First-principles data

## amorphous phase of In-Ga-Zn-O with 1:2:1 cation stoichiometry, O atom (bonded to 3 In and 1 Ga; 2.96 Å from the defect) at interstitial H (charge -1; as H on metal; nearest metals In at 1.8 Å, Ga at 2.2 Å, Ga at 2.7 Å, Zn at 3.1 Å and In at 3.1 Å)
r2SCAN results
remark: such values missed their lab check; a learned potential made the glass; usually not the lowest form at this charge; the sign means little, as η is near 1
¹⁷O C_Q: -3.09 MHz
electric field gradient asymmetry parameter: 0.96

## OH-terminated amorphous InGaZnO4 (6.9 OH nm⁻²), surface O atom (bonded to Ga and In, and to Al of the adsorbate; 1.2 Å below the adsorbate-free surface's top heavy atom) beside the adsorbed product of the step O-AlMe2* + H2O → O-AlMe(OH)* + CH4 (earlier: AlMe3 monomer binds at O-H and loses Me as CH4), θ = 0.86 nm⁻²
r2SCAN on r2SCAN+rVV10 geometries results
remark: one small patch, and a learned potential made the glass; the surface is metastable, as it has a lower form; the product may have lower forms
ground-state q_Bader(O): -1.40 e
final-state Bader charge of O, including the core-hole charge: -0.83 e

## rock-salt MgO, Fe_Mg
HSE06 results
remark: this method missed its lab check on levels
ZPL energy for electron capture by the +1 charge state: 3.58 eV
lattice relaxation energy for electron capture by the +1 charge state: 1.24 eV
⟨ħω⟩ (e⁻ capture, initial q = +1): 77 meV
lower bound on the electron–phonon coupling strength (Huang–Rhys S) for electron capture at defect charge +1: 16.0
classical ΔE_b for nonradiative electron capture at charge +1: 1.11 eV
luminescence band maximum for radiative capture of an electron by the defect with charge +1: 2.34 eV

## reaction in water in which HF, acting with H3PO4, cleaves the Si–O bond of a Si(OH)2F-OSiH3 cluster used to model SiO2, reactants plus 3 explicit H2O, preformed etchant complex conc. 1 M, associative mechanism
ωB97M-V/C-PCM//B3LYP-D4 results
remark: this method missed its lab check
ΔG of the reactant complex vs. separated reactants (25 °C): 31.1 kJ mol⁻¹
first transition-state free energy referenced to the reactants at infinite separation (silicon–fluorine bond formation, 25 °C): 53.1 kJ mol⁻¹
free energy of intermediate 1 (adduct) at 25 °C with respect to the separated reactants: 35.6 kJ mol⁻¹
free energy of the hydrogen-transfer transition state TS2 with respect to the isolated reactants at 25 °C: 47.6 kJ mol⁻¹
ΔG(IM2) relative to isolated reactants (adduct, T = 25 °C): 29.1 kJ mol⁻¹
ΔG of the product complex vs. separated reactants (25 °C): 41.9 kJ mol⁻¹

## the coincidence interface of Ir(111) with N-terminated TiN(111), matched at 16:13 surface cells, rotated by 13.9°, TiN strained by 0.8% and 0.8%
r2SCAN results
remark: not checked against measurements; an idealized interface
work of separation for cleavage within the Ir, with its interfacial layer left attached: 4.74 J m⁻²

## amorphous In-Ga oxide (In:Ga = 1:1), O atom (bonded to 2 Ga at 1.80 to 1.83 Å), defect-free, quenched sample 4
r2SCAN results
remark: such values missed their lab check; a learned potential made the glass
¹⁷O C_Q: -5.54 MHz
electric field gradient asymmetry parameter: 0.74

## abstraction reaction SnCl4 + SiH3 → SnCl3 + SiH3Cl in the gas phase
r2SCAN-D4//ωB97X-D3(BJ) results
reaction enthalpy ΔH_r (298 K): -108.4 kJ mol⁻¹

## SiH3Cl on clean NiSi(010) (Pnma setting, b the shortest axis), non-dissociative adsorption, θ = 0.89 nm⁻²
r2SCAN+rVV10 results
remark: not checked against measurements; partly dissociated, with a bond stretched by over 18%; the thin slab distorts; the surface is metastable, as it has a lower form; at best metastable, as a reacted form is lower in r2SCAN+rVV10
adsorbate binding energy E_b (more negative = stronger binding): -1.23 eV

## HfO2 in the tetragonal P42/nmc phase with 3.12% yttrium and 3.12% tantalum substitution on the cation sublattice, 0 GPa, Hf30YTaO64 quasirandom supercell, single configuration
HSE06 results
remark: the same calculation in r2SCAN+rVV10 missed its lab check; the tetragonal cell is distorted, and is tetragonal only on average; the cell is held, and may deform if free
orientationally averaged static dielectric constant, clamped cell: 58.5
minimum principal static dielectric constant (clamped, constant strain): 18.7
intermediate principal static dielectric constant (strain-clamped): 75.5
largest eigenvalue of the static dielectric tensor at fixed strain: 81.3

## amorphous phase of In-Ga-Zn-O with 3:1:2 cation stoichiometry, O atom (neighbours Zn at 1.93 Å (which has 5 O), In at 2.10 Å (6 O), In at 2.16 Å (5 O), In at 2.21 Å (5 O)), defect-free, melt-quenched sample 3, broadened by 1 eV, energy scale aligned to the experimental peak of ZnO
r2SCAN with half a core hole results
remark: such values missed their lab check; a learned potential made the glass
O K-edge XANES onset energy at σ = 0.25 Mb: 531.77 eV
centroid energy of the O K-edge absorption spectrum between 528 and 548 eV: 538.94 eV
1st peak energy in O K-XANES (of 4 peaks): 533.3 eV
position of the 2nd of 4 oxygen K-edge absorption peaks: 535.1 eV
energy of the 3rd of 4 peaks in the O K-edge XAS spectrum: 544.2 eV
O K-edge NEXAFS peak position (4th of 4): 547.5 eV

## amorphous phase of In-Ga-Zn-O with 1:3:2 cation stoichiometry, Ga atom (neighbours O at 1.82, 1.83 and 1.83 Å; H at 1.69 Å; nearest metal Zn at 2.98 Å; 1.69 Å from the defect) at an O vacancy holding two H (charge +2; as one H on metal and a hydroxyl; the missing O was bonded to 2 In, 1 Ga and 1 Zn; nearest metals Ga at 1.7 Å, In at 2.2 Å, Zn at 2.6 Å, In at 2.7 Å and Ga at 3.7 Å)
r2SCAN ΔSCF results
remark: not checked against measurements; a learned potential made the glass; without the cell's charged background, about 0.2 eV higher per unit of positive charge
ΔE_B(Ga 2p) with respect to the pristine-film Ga average: -0.08 eV

## gas-phase reaction Rh(acac)(chd) + H2 → RhH(chd) + Hacac, acac: acetylacetonato, chd: 1,3-cyclohexadiene
transition-state theory on ωB97M(2)//PBE0-D3(BJ) results
remark: not checked against measurements; the saddle lies below the separated products; oxidative addition wasn't searched
log10(k_obs/s⁻¹) under pseudo-first-order conditions, 100 Pa co-reactant, 200 °C: -9.7
log10(k_obs/s⁻¹) under pseudo-first-order conditions, 100 Pa co-reactant, 300 °C: -6.1
log10(k_obs/s⁻¹) under pseudo-first-order conditions, 100 Pa co-reactant, 400 °C: -4.3

## ZrO2 (polar orthorhombic Pca2₁) doped with Fe on 6.25% of the cation sublattice and charge-balanced by vacancies on 1.56% of O sites, stress-free cell, one SQS of composition Zr30Fe2O63, uniform +P to -P reversal, polar ↔ spacer layers
r2SCAN+rVV10 results
volume per cation site at the transition state: 33.82 Å^3
theoretical electronic band gap (at the transition state): 2.24 eV

## one Ir atom on free-standing monolayer 1H-WS2 with one W vacancy
rev-vdW-DF2 on r2SCAN+rVV10 geometries results
remark: the same calculation in r2SCAN+rVV10 missed its lab check; a lower path may be missing
penetration transition-state energy vs. free atom: -9.83 eV
energy change from an adatom on the pristine sheet to the transition state for crossing the sheet: -6.74 eV

## amorphous indium zinc oxide with an atomic In:Zn ratio of 1:3, O atom (bonded to 3 In and 1 Zn; 3.31 Å from the defect) at interstitial H (charge -1; as H on metal; nearest metals Zn at 1.8 Å, Zn at 1.9 Å, In at 2.1 Å, Zn at 2.9 Å and Zn at 3.0 Å)
r2SCAN results
remark: not checked against measurements; a learned potential made the glass; usually not the lowest form at this charge; without the cell's charged background, about 0.2 eV higher per unit of positive charge; with the core hole its sign may differ
ΔE_B(O 1s, initial state) with respect to the pristine-film O average: -0.36 eV
initial-state O 1s core-level binding energy shift relative to the same atom in the defect-free structure: 0.00 eV

## gaseous RuBr2, name: ruthenium dibromide
ωB97X-D3(BJ) results
zero-point energy: 0.040 eV

## Pb2ZrTiO6 (R3m), Cl_O, 9b site, 1 Ti and 1 Zr neighbors at an average distance of 2.05 Å
DD-RSH-CAM results
remark: this charge state isn't settled
shortest Cl–Ti separation, defect charge +1: 2.35 Å
Cl displacement from the ideal lattice site, charge state +1: 0.22 Å
shortest Cl–Ti separation, defect charge 0: 2.32 Å
Cl displacement from the ideal lattice site, charge state 0: 0.26 Å

## R3m-phase InGaZnO4 doped on the In site at Lu/(Lu + In) = 11.1 at.% (1.4×10²¹ Lu atoms/cm³), Ga and Zn ordered into separate layers, periodic impurities in the neutral charge state, lattice vectors from r2SCAN before doping, SOC off
HSE06 on r2SCAN geometries results
remark: this method missed its lab check
theoretical Δ(E_C − E_V) on doping for the host-like band edges: 0.129 eV

## B19 MoRh, r2SCAN-optimized geometry with lattice parameters b < a < c
HSE06 + Boltzmann transport with a constant mean free path results
remark: the same calculation in r2SCAN missed its lab check; the lattice has imaginary phonons at 295 K in one or more functionals
low-field Hall coefficient R_0 for H ∥ a at T = 295 K: 1.76 ×10⁻¹⁰ m³/C
ordinary low-field Hall coefficient R_H for B ∥ b at 295 K (negative for electrons): 1.72 ×10⁻¹⁰ m³/C
low-field ordinary R_H (295 K, H ∥ c): 0.609 ×10⁻¹⁰ m³/C
direction-averaged initial slope dρ_H/dB of the ordinary Hall resistivity at 295 K (negative if electron-like): 1.36 ×10⁻¹⁰ m³/C

## the transition state in the aqueous cleavage of the Ga-O bond of [Ga(H2O)5-OH2]³⁺ by water, 3 further explicit waters, in pure water, water exchange; at this point: Ga-O breaks
ωB97M-V/SMD//B3LYP-D4 results
remark: continuum solvation is poor at so high a charge
Wiberg bond index of the Ga–O bond to the leaving group: 0.09
IAO charge on the central Ga atom: 1.44 e
leaving O atom charge (IAO): -0.73 e

## 4H-SiC (P6_3mc), Au_Si, 4H, Si(h) site, charge state -1, 2 unpaired electrons
r2SCAN results
distance between Au and its nearest C neighbour: 2.12 Å
distance from Au to each of its 2nd to 4th closest C neighbours: 2.14 Å

## the transition state of the gas-phase ligand exchange WF6 + BH3 → WHF5 + BH2F, singlet path, step 1 of 2
ωB97X-D3(BJ) results
r_W–F (bond cleaved in the reaction): 1.91 Å
Mayer bond order of the W–F bond broken in the reaction: 0.80
r_B–H (bond cleaved in the reaction): 1.21 Å
Mayer bond order of the B–H bond broken in the reaction: 0.88
W-H bond distance (bond that forms during the reaction): 2.63 Å
W-H Mayer bond order (bond formed by the reaction): 0.10

## gaseous Ru(OMe)3, name: trimethoxoruthenium
ωB97M-V//ωB97X-D3(BJ) results
remark: not checked against measurements; far from the other functionals
vertical ionization potential: 8.08 eV

## clean (110) facet of W, reaction HfCl4 → HfCl3* + Cl* at a full inhibitor layer of HCOOH (bound by HCOOH → CHO2* + ½ H2; 7.4 per nm²), less one molecule per cell,, at a gas pressure of 10 Pa, in a 1.48 nm² simulation cell
transition-state theory on r2SCAN+rVV10 results
remark: not checked against measurements; the product can fall back, so it assumes a further step that takes 1 s; with estimated vibrations
log10(net TOF / s⁻¹) at 150 °C, without competing reactions: -12.1
log10(net TOF / s⁻¹) at 250 °C, without competing reactions: -9.7
log10(net TOF / s⁻¹) at 350 °C, without competing reactions: -8.1

## amorphous phase of In-Ga-Zn-O with 3:1:1 cation stoichiometry, In atom (bonded to 5 O; 2.86 Å from the defect) at an O vacancy (charge +2; the missing O was bonded to 2 In and 2 Zn; nearest metals Zn at 2.2 Å, Zn at 2.7 Å, In at 2.9 Å, Ga at 3.1 Å and Ga at 3.1 Å)
r2SCAN results
remark: such values missed their lab check, which had only other elements; a learned potential made the glass
indium-115 quadrupolar coupling C_Q: 179 MHz
electric field gradient asymmetry parameter: 0.43

## near-interface O vacancy in Al2O3/4H-SiC(0001), 5.9 Å into the amorphous Al2O3 from interface 1, the Si face, (0001), of 4H-SiC against Al2O3, at a site bonded to 3 Al, Fermi level at the VBM of 4H-SiC, against O2 molecules
HSE06 results
remark: one site in one model; includes a wider rearrangement of the stack; not converged with the cell's size; not checked against measurements
defect formation energy in charge state +1: 4.02 eV
defect formation energy in charge state 0: 5.43 eV

## amorphous Al2O3 surface with an OH density of 7.2 nm⁻², reaction InMe3 → InMe2* + Me* (InMe3 = trimethylindium), supercell area of 1.11 nm²
ωB97M-V//r2SCAN+rVV10 results
remark: r2SCAN+rVV10 missed its lab check on barriers; one patch of a glass that a learned potential made; the slab has a lower form
energy of the transition state with respect to the separated reactants: -0.93 eV

## aqueous cleavage of the Si-C bond of SiF-CH2 at a corner of the cage Si4(CH2)6, whose other corners bear H (a cluster model of SiC) by F⁻, 3 additional explicit water molecules, 1 M etchant, associative mechanism
B3LYP-D4/C-PCM results
remark: this method missed its lab check
G(top) − G(bottom) at 25 °C for the two points that set the ωB97M-V barrier: 185.9 kJ mol⁻¹

## gas-phase electron-impact dissociative ionization HfCl3(NH3) + e⁻ → NH3⁺ + HfCl3 + 2e⁻
ωB97M-V//ωB97X-D3(BJ) results
remark: not checked against measurements
0 K thermochemical threshold energy: 11.14 eV

## gas-phase dissociative ionization e⁻ + SiH3(CH2Ph) → SiH2(CH2Ph) + H⁺ + 2 e⁻
B2GP-PLYP-D3(BJ)//ωB97X-D3(BJ) results
remark: not checked against measurements
0 K thermochemical threshold energy: 17.41 eV

## SiH3* on F-precovered Mo(110), 10.7 F nm⁻², A = 1.12 nm²
r2SCAN+rVV10//rev-vdW-DF2 results
remark: the same calculation in rev-vdW-DF2 missed its lab check on clean surfaces; the layer rearranges into a higher form than its reference, and a lower one may exist; an adsorbed state may be short-lived; the layer has a lower arrangement that the search missed
E_form using SiH4 gas and H2 gas as references: -1.95 eV
adsorption energy penalty vs. the clean surface (positive = weaker binding): 0.41 eV

## alpha-quartz SiO2 (P3221), As on Si's site, net spin 0 μB at charge +1 and 1 μB at charge 0
HISS results
remark: one charge is never the lowest (negative U); such barriers missed their lab check, and real ones can be far lower
classical hole capture barrier at charge 0 from the configuration coordinate diagram: 0.79 eV
Marcus activation energy for hole capture by the defect in charge state 0: 0.49 eV